DFT results

Compound & Symmetry & Case & Functional & Result \\
\hline
As₃Cd₂PSi₂ & C2, #5 & - & rSCAN & formation energy -0.2 eV atom⁻¹ \\
Pt₂S₂Se₄Sn & C2/m, #12 & free-standing 2D crystal, 2 ML & r2SCAN+D3(BJ) & valence band maximum below the vacuum level 5.9 eV \\
Cu2GeTe3 & Cm & Pt substituting for Cu, 1 in 10 & DFT-PBEsol & substitution energy 0.3 eV \\
silver indium selenide & R-3m, #166 & substitutional Pt on the In site, sublattice concentration 1/7 & DFT-PBEsol & substitution energy 0.3 eV \\